Simulation summary

1. CaMgTaN3 (P21/m), neutral H interstitial, 24-atom cell, from the pure elements: r²SCAN defect formation enthalpy ΔH<sub>f</sub> 0.88 eV
2. Ba7Al13 (P-3m1), Hg substituting for Al (11-fold site), 1 in 26: HSE06 DOS near E<sub>F</sub> (about ±0.4 eV) 0.383 states/eV per atom
3. monoclinic Pd5 V2(100) slab (C2/c), 12.1 Å thick film: MEAM (force field) surface energy 2.04 J m⁻²
4. tetragonal Mn1 Ni5 Pt4 (P4/m): EV93 net magnetization 0.86 μB per atom
5. Sc2IrCrO8 (Cmmm), neutral O vacancy (next to 1 Cr and 2 Sc), 24-atom cell: HSE06 DOS near E<sub>F</sub> (about ±0.4 eV) 0.144 states/eV per atom, DOS spin polarization near E<sub>F</sub> -50.95 %, net magnetic moment of the simulation cell (spin only) 6 Bohr magnetons, largest on-site spin moment 1.796 Bohr magnetons
6. FrRb2Br3 (P-3m1), (10-10) surface, 8.6 Å film: PET-MAD-S 1.6 (machine-learned potential) surface energy 0.27 J m⁻²
7. MgCdZnSe3 (P63mc), (10-10) surface, 3.6 Å film: MACE-MPA-0 (machine-learned potential) surface energy 0.23 J m⁻²
8. Hf2S (P63/mmc), (10-11) surface, 8.4 Å film: PBEsol theoretical E<sub>gap</sub> 0.00 eV
9. orthorhombic As1 Hf1 Sc1 (Pmm2): TPSS (remark: doubtful) ΔH<sub>mix</sub> relative to Sc<sub>2</sub>As (P4/nmm) and Hf<sub>2</sub>As (P4/nmm) 42.05 meV atom⁻¹
10. monoclinic Ga1 La4 Sb1(100) slab (C2/c), 8.2 Å thick film: HSE06 DOS near E<sub>F</sub> (about ±0.2 eV) 1.003 states/eV per atom
11. TaNb5Mo6 (C2/m), Mn substituting for Nb (site 3 of 3), 1 in 10: r²SCAN a 7.846 angstrom, lattice constant b 13.57 angstrom, cell length c 4.532 angstrom, avg. dopant–NN distance (8 neighbors) 2.724 angstrom, ΔV<sub>atom</sub>/V<sub>atom</sub> -1.596 %
12. monoclinic ordered Sn<sub>0.2</sub>Ge<sub>0.4</sub>Si<sub>0.4</sub>(100) slab (C2/m), H-capped slab of thickness 10.1 Å: HSE03 ionization potential (IP) 4.80 eV